Calculated properties

Q: What does RPBE+D4 give for diffusion of the interstitial O in bulk C54 TiSi2 (remark: the same calculation in r2SCAN missed its lab check)?
A: The energy barrier for migration is 0.35 eV.

Q: What does optB86b-vdW on r2SCAN geometries give for Ag diffusion by exchange with a vacancy in vanadium nitride VN in P-6m2 (replacing nitrogen, with a nitrogen-site vacancy as its partner) (remark: not checked against measurements; an upper bound; activation energies built on it missed their lab check)?
A: The barrier to migration parallel to the (001) plane is 3.27 eV, the upper-bound activation energy for migration in three dimensions is 3.83 eV and the highest saddle-point energy for solute jumps, relative to the most stable solute–vacancy pair is 1.39 eV.

Task: estimate the GGA-PBEsol result for interstitial Cr diffusion in zinc-blende GaP (path: the lowest for long-range travel, charge +1) (remark: not checked against measurements).
Answer: diffusion energy barrier 0.78 eV, migration volume (positive if pressure raises the barrier) 6.0 Å³, slope of migration energy vs. tensile biaxial strain in the (001) plane -35 meV/%, min. dE_m/dε over orientations (uniaxial stress ∥ [110], tensile ε > 0) -28 meV/% and maximum strain derivative of the migration barrier over orientations, uniaxial stress along [110] (tensile strain positive) -6 meV/%

Task: estimate the RPBE on r2SCAN geometries result for Y diffusion by exchange with a vacancy in tantalum carbide Ta₂C in P-3m1 (replacing tantalum, with a tantalum-site vacancy as its partner) (remark: not checked against measurements; activation energies built on it missed their lab check).
Answer: barrier to migration parallel to the (001) plane 4.06 eV, upper-bound activation energy for migration in three dimensions 6.27 eV and highest saddle-point energy for solute jumps, relative to the most stable solute–vacancy pair 3.03 eV

Q: What does optB86b-vdW on r2SCAN geometries give for Ni diffusion by exchange with a vacancy in niobium nitride Nb₄N₃ in I4/mmm (replacing niobium, with a niobium-site vacancy as its partner) (remark: not checked against measurements; a lower path may be missing; activation energies built on it missed their lab check)?
A: The barrier to migration parallel to the (001) plane is 3.38 eV, the upper-bound activation energy for migration in three dimensions is 3.38 eV and the highest saddle-point energy for solute jumps, relative to the most stable solute–vacancy pair is 0.62 eV.

Task: estimate the PBEsol on r2SCAN geometries result for interstitial Mn diffusion in nickel silicide Ni₂Si in Pnma (cell setting with b < a < c) (remark: not checked against measurements).
Answer: migration energy along [010] 0.86 eV, migration energy for three-dimensional diffusion 0.96 eV and highest saddle-point energy along the Mn diffusion path relative to bulk Mn 4.57 eV

Q: What does RPBE on r2SCAN geometries give for Li migration by the interstitial mechanism in IrSi in Pnma (axes b < a < c) (remark: not checked against measurements)?
A: The migration energy along [010] is 1.37 eV, the barrier to migration parallel to the (100) plane is 1.50 eV, the migration energy for three-dimensional diffusion is 2.05 eV and the highest saddle-point energy along the Li diffusion path relative to bulk Li is 1.87 eV.

Q: What does GGA-PBEsol give for interstitial Pt diffusion in α-Al₂O₃ (path: the lowest for long-range travel, charge +2) (remark: a change of spin could lower the barrier; not checked against measurements)?
A: The diffusion energy barrier is 2.40 eV.

Q: What does r²SCAN give for Al migration by the interstitial mechanism in α-quartz GeO2 in P3121 (path: the lowest for long-range travel along one line, charge +3) (remark: not checked against measurements)?
A: The diffusion energy barrier is 0.44 eV.

Q: What does RPBE on r2SCAN geometries give for Na diffusion by exchange with a vacancy in niobium boride NbB₂ in P6/mmm (replacing niobium, with a niobium-site vacancy as its partner) (remark: not checked against measurements; activation energies built on it missed their lab check)?
A: The barrier to migration parallel to the (001) plane is 6.15 eV, the upper-bound activation energy for migration in three dimensions is 8.33 eV and the highest saddle-point energy for solute jumps, relative to the most stable solute–vacancy pair is 2.97 eV.

Q: What does RPBE on r2SCAN geometries give for Ir diffusion by exchange with a vacancy in tantalum aluminum carbide Ta₂AlC in P6₃/mmc (replacing aluminum, with an aluminum-site vacancy as its partner) (remark: not checked against measurements; activation energies built on it missed their lab check)?
A: The barrier to migration parallel to the (001) plane is 0.80 eV and the highest saddle-point energy for solute jumps, relative to the most stable solute–vacancy pair is 0.80 eV.

Task: estimate the PBEsol on r2SCAN geometries result for Ta migration by the interstitial mechanism in V2AlC in P63/mmc (remark: not checked against measurements).
Answer: barrier to migration parallel to the (001) plane 1.66 eV, upper-bound activation energy for migration in three dimensions 5.26 eV and highest saddle-point energy along the Ta diffusion path relative to bulk Ta 5.91 eV

Q: What does r²SCAN give for diffusion of the B interstitial or interstitialcy along the Σ3 (111)[1-10] symmetric tilt grain boundary in diamond-cubic Si (net charge +1 e) (remark: not checked against measurements; no finite-size charge correction; not relaxed in its magnetic state)?
A: The migration barrier along [1-10] is 0.78 eV, the migration barrier along [11-2] is 0.78 eV and the migration barrier along the easiest direction, referenced to bulk is 0.04 eV.

Q: What does r²SCAN give for Ru vacancy (Vac_Ru) diffusion in ruthenium silicide RuSi in Pm-3m (host-atom diffusion) (remark: not checked against measurements; sensitive to the numerical settings; activation energies built on it missed their lab check)?
A: The migration energy for three-dimensional diffusion is 4.18 eV.

Q: What does RPBE on r2SCAN geometries give for Mn diffusion by exchange with a vacancy in palladium silicide Pd₂Si in P-62m (replacing palladium, with a palladium-site vacancy as its partner) (remark: not checked against measurements; activation energies built on it missed their lab check)?
A: The barrier to migration parallel to the (001) plane is 0.99 eV, the upper-bound activation energy for migration in three dimensions is 1.19 eV and the highest saddle-point energy for solute jumps, relative to the most stable solute–vacancy pair is 0.70 eV.

Task: estimate the optB86b-vdW on r2SCAN geometries result for Cr diffusion by exchange with a vacancy in RhAl intermetallic in Pm-3m (replacing aluminum, with an aluminum-site vacancy as its partner) (remark: not checked against measurements; activation energies built on it missed their lab check).
Answer: migration energy for three-dimensional diffusion 2.83 eV and highest saddle-point energy for solute jumps, relative to the most stable solute–vacancy pair 2.83 eV